clean TiN (100) facet, reaction C12H28NSi* + H2 → SiMe2(nOct)(NMe2) + H* at a full inhibitor layer of (dimethylamino)dimethyl(octyl)silane (bound by SiMe2(nOct)(NMe2) → SiC12H28N* + ½ H2; 1.1 per nm²), slab cell with a surface area of 1.78 nm² by r2SCAN+rVV10 (remark: this method missed its lab check on layers' densities and losses; the reference surface relaxed to a lower form) → E(adsorbed products) − E(separated reactants) -0.58 eV, reaction energy from the separated reactants to the separated products 1.63 eV, by-product desorption energy 2.21 eV
bare Cu(110), HfCl4 adsorbed on a full inhibitor layer of (dimethylamino)trimethylsilane (bound by SiMe3(NMe2) → SiC5H14N* + ½ H2; 1.9 per nm²), 1.08 nm² cell by transition-state theory on r2SCAN+rVV10 (remark: not checked against measurements; with estimated vibrations) → activation energy for molecular desorption from the Arrhenius equation at 250 °C 1.13 eV, lg(A/s⁻¹) for desorption of the undissociated molecule, T = 250 °C 17.3, log10 of the molecular desorption rate constant in s⁻¹ at 150 °C 3.9, log10 of the molecular desorption rate constant in s⁻¹ at 250 °C 6.4, log10 of the molecular desorption rate constant in s⁻¹ at 350 °C 8.2
Ru(0001) (clean surface), reaction C6H9* + H2 → BuCCH + H* at a full inhibitor layer of 1-hexyne (bound by BuCCH → C6H9* + ½ H2; 6.3 per nm²), slab cell with a surface area of 1.57 nm² by rev-vdW-DF2//r2SCAN+rVV10 (remark: r2SCAN+rVV10 missed its lab check on layers' densities and losses; a higher saddle may lie on the way; a lower path may exist) → activation energy E_a referenced to the adsorbed state 1.34 eV, apparent activation energy relative to the separated reactants 1.29 eV
amorphous SiO2 with 4.1 OH per nm², reaction C4H7O2* + H2 → nPrCOOH + H* at a full inhibitor layer of butanoic acid (bound by nPrCOOH + OH* → C4H7O2* + H2O; 3.4 per nm²), 1.45 nm² cell by rev-vdW-DF2//r2SCAN+rVV10 (remark: r2SCAN+rVV10 missed its lab check on layers' densities and losses; a lower path may exist; one patch of a glass that a learned potential made; the saddle covers only part of the step; the slab has a lower form) → activation energy E_a referenced to the adsorbed state 1.49 eV, apparent activation energy relative to the separated reactants 1.37 eV
amorphous HfO2 bearing 6.7 fluorine atoms per square nanometer, methoxo(methyl)bis(methylcyclopentadienyl)hafnium adsorbed, slab cell with a surface area of 1.19 nm² by transition-state theory on optB88-vdW//r2SCAN+rVV10 (remark: not checked against measurements; one patch of a glass that a learned potential made; the slab has a lower form) → activation energy for molecular desorption from the Arrhenius equation at 250 °C 1.90 eV, log10 of the molecular desorption rate constant in s⁻¹ at 150 °C -2.1, log10 of the molecular desorption rate constant in s⁻¹ at 250 °C 2.2, log10 of the molecular desorption rate constant in s⁻¹ at 350 °C 5.2, log10 of the molecular desorption rate constant in s⁻¹ at 450 °C 7.3
W(110) (clean surface), reaction [C3H4F3S]* + MoCl5 → Cl* + [C3H4F3S]MoCl4* at a full inhibitor layer of CF3C2H4SH (bound by CF3C2H4SH → C3H4SF3* + ½ H2; 6.1 per nm²), less one molecule per cell,, slab cell with a surface area of 1.48 nm² by rev-vdW-DF2//r2SCAN+rVV10 (remark: not checked against measurements; the reference layer relaxed to a lower form; the top may be a constrained point on the way into the layer) → apparent activation energy relative to the separated reactants 1.00 eV